First-principles data

With LDA, we obtain for the Ga<sub>4</sub>Co<sub>2</sub>RuY(10-10) surface (space group R-3m, no. 166) (film thickness 4.7 Å) a net magnetic moment μ of 0.14 μB per atom.

With r²SCAN, we obtain for VRbN<sub>2</sub> (space group I-42d, no. 122) a mean atomic volume of 17.1 Å^3/atom.

With AM05, we obtain for the AgMo<sub>6</sub>(0 0 1) surface (space group Fmmm, no. 69) (film thickness 15.8 Å) a work function of 4.28 eV.

With PBEsol, we obtain for GaPTe<sub>2</sub>Se<sub>2</sub> (space group P1, no. 1) a mean atomic volume of 28.2 Å^3/atom.

Calculations on SrRhO4 (space group C2/c) with r²SCAN yield a net magnetic moment μ of 0.50 μB per atom.

With BEEF-vdW, we obtain for a neutral As vacancy (next to 3 Al and 1 Ga) in GaAl2As3 (space group Cmc21) (72-atom cell) a computed largest gap near E<sub>F</sub> of 0.633 eV and a computed E<sub>LUMO</sub> − E<sub>HOMO</sub> of 0.000 eV.

Calculations on a neutral Cu-site vacancy (site 4 of 6) in Al<sub>4</sub>Cu<sub>9</sub> (space group P-43m, no. 215) (Al-rich limit, 52-atom supercell) with PBEsol (remark: doubtful) yield an E<sub>f</sub> of 0.51 eV.

Calculations on the InNbTi<sub>2</sub>(1 1 0) surface (space group Fm-3m, no. 225) (film thickness 4.6 Å) with LDA yield a computed energy gap of 0.00 eV.

Calculations on the NiCoLaAs<sub>2</sub>(1 0 0) surface (space group I-4m2, no. 119) (film thickness 8.1 Å) with HISS (remark: doubtful) yield a work function of 4.20 eV.

With HSE06+D3(BJ), we obtain for Pt<sub>5</sub>S<sub>4</sub>Se<sub>6</sub> (space group P-3m1, no. 164) a computed largest gap near E<sub>F</sub> of 0.428 eV and a computed E<sub>LUMO</sub> − E<sub>HOMO</sub> of 0.428 eV.

With r2SCAN+rVV10, we obtain for Cu<sub>2</sub>RhSc (space group P4/mmm, no. 123) a density of electronic states g(E) within roughly 0.4 eV on either side of the Fermi level of 0.204 states/eV per atom.

With r²SCAN, we obtain for a Co-on-Fe substitution in Fe<sub>2</sub>Sr<sub>2</sub>LiN<sub>3</sub> (space group C2/c, no. 15) (1/8 substitution) a total spin magnetic moment of the cell of 1 Bohr magnetons and a largest atomic spin magnetic moment of 2.565 Bohr magnetons.

Calculations on CoCu2Al4 (space group C2/m) with rev-vdW-DF2 yield a density of electronic states g(E) within roughly 0.2 eV on either side of the Fermi level of 0.499 states/eV per atom.

With LDA, we obtain for a neutral As-on-P antisite defect (site 4 of 5) in Al<sub>4</sub>In<sub>2</sub>P<sub>5</sub>As (space group P3m1, no. 156) (48-atom supercell, referenced to the pure elements) (remark: doubtful: it includes the strain energy of another functional's geometry) an E<sub>f</sub> of 0.11 eV.

With PBEsol, we obtain for a neutral Zr-site vacancy in BiZr (space group P2<sub>1</sub>3, no. 198) (periodic cell with 32 atoms) a density of electronic states g(E) within roughly 0.4 eV on either side of the Fermi level of 0.589 states/eV per atom.

Calculations on the Al<sub>6</sub>MoNb(0 1 0) surface (space group C2/m, no. 12) (film thickness 3.9 Å) with r²SCAN yield a density of electronic states g(E) within roughly 0.2 eV on either side of the Fermi level of 0.590 states/eV per atom, a spin polarisation near the Fermi level of 2.21 % and a largest atomic spin magnetic moment of 0.087 Bohr magnetons.

With SevenNet-l3i5+D3(BJ) (machine-learned potential), we obtain for AuK<sub>5</sub>I<sub>4</sub> (space group I4/mmm, no. 139) (remark: without LO-TO splitting) a maximum zone-center phonon frequency (no LO-TO splitting) of 114 1/cm.

With r2SCAN+SOC, we obtain for Pb substituting for Ga in Zr6FeGa2 (space group P-62m) (1 in 6) an energy of substitution of 0.45 eV.

Calculations on a Ni-on-Cu substitution (site 1 of 3) in Ga<sub>3</sub>Cu<sub>3</sub>Se<sub>2</sub>Te<sub>4</sub> (space group C2, no. 5) (1/6 substitution) with r²SCAN yield a computed largest gap near E<sub>F</sub> of 0.311 eV and a computed E<sub>LUMO</sub> − E<sub>HOMO</sub> of 0.311 eV.

With vdW-DF2, we obtain for AuSbTe (space group C2/c) a CBM effective mass of 0.15 m_e.

Calculations on a Lu-on-Cd substitution in B1 cadmium monoxide (1/16 substitution) with PBEsol yield a density of electronic states g(E) within roughly 0.4 eV on either side of the Fermi level of 0.039 states/eV per atom.

With PBEsol, we obtain for Cd<sub>3</sub>Pb<sub>4</sub>SeTe<sub>6</sub> (space group C2/m, no. 12) an a-axis lattice constant of 14.51 Å, a lattice parameter b of 4.406 Å, a c of 13.11 Å and a β angle of the conventional unit cell of 95.25 degrees.

With r²SCAN, we obtain for a (0001) film of Ru4Co (about 11 Å thick ({111} on the underlying cubic axes), with Cu for the outermost Ru) (remark: doubtful) a work function of 4.80 eV.

Calculations on an Al-on-Sn substitution in SnCu<sub>2</sub>Au<sub>2</sub> (space group P4/mbm, no. 127) (1/6 substitution) with optB88-vdW yield a density of electronic states g(E) within roughly 0.4 eV on either side of the Fermi level of 0.279 states/eV per atom.